Calculated properties

Crystal & Space group & System & Functional & Remark & Result \\
\hline
Pd2Ni12Ge7 & No. 174 & - & r2SCAN+rVV10 & - & average DOS within approximately ±0.4 eV of the Fermi level 0.411 states/eV per atom \\
Ti4Mn3Rh & No. 47 & Re_{Mn} center (site 1 of 2), 1/12 substitution & PBEsol & - & average DOS within approximately ±0.4 eV of the Fermi level 0.858 states/eV per atom; spin polarisation of the electronic states near the Fermi level -22.57 %; net μ_spin per cell 3.331 Bohr magnetons; largest on-site spin moment 0.541 Bohr magnetons \\
BaSi2 & No. 191 & - & r2SCAN & - & average DOS within approximately ±0.4 eV of the Fermi level 0.505 states/eV per atom \\
Ti2SnS6 & No. 162 & In_{Ti} center, 1/6 substitution & r2SCAN+D3(BJ) & - & average DOS within approximately ±0.4 eV of the Fermi level 0.310 states/eV per atom \\
Ca3Cu4Si2 & No. 12 & neutral Si_{i} center, calculated in a cell of 27 atoms & r2SCAN & - & average DOS within approximately ±0.4 eV of the Fermi level 0.368 states/eV per atom \\
Y6SbP2Se3 & P-1 & S substituting for P, 1 in 6 & r2SCAN & - & average DOS within approximately ±0.4 eV of the Fermi level 0.331 states/eV per atom \\
In5Al & No. 65 & neutral Vac_{In} center (site 2 of 3), calculated in a cell of 36 atoms & PBEsol & - & average DOS within approximately ±0.4 eV of the Fermi level 0.462 states/eV per atom \\
TaRh4Al5 & No. 123 & Co_{Al} center (site 1 of 3), 1/20 substitution & PBEsol & - & average DOS within approximately ±0.4 eV of the Fermi level 0.394 states/eV per atom; spin polarisation of the electronic states near the Fermi level -22.77 %; net μ_spin per cell 2.228 Bohr magnetons; largest on-site spin moment 1.758 Bohr magnetons \\
ordered Mg0.5Zn1.5Y & No. 164 & La_{Y} center (site 3 of 3), 1/12 substitution & HSE06 & - & average DOS within approximately ±0.4 eV of the Fermi level 0.417 states/eV per atom \\
Co2PdPtNi5 & No. 8 & - & HSE06 & doubtful: the cell isn't fully relaxed & average DOS within approximately ±0.4 eV of the Fermi level 0.308 states/eV per atom; spin polarisation of the electronic states near the Fermi level -29.09 %; largest on-site spin moment 2.426 Bohr magnetons; E_mix (ref. Co2Pt2Ni5 and Co2Pd2Ni5, both C2/m) 13.13 meV per atom \\
Hf2InC & No. 160 & Ti_{Hf} center (site 1 of 2), 1/14 substitution & PBEsol & - & average DOS within approximately ±0.4 eV of the Fermi level 0.316 states/eV per atom \\
D022 NbPd3 & No. 139 & W_{Nb} center, 1/9 substitution & optB88-vdW & - & average DOS within approximately ±0.4 eV of the Fermi level 0.528 states/eV per atom \\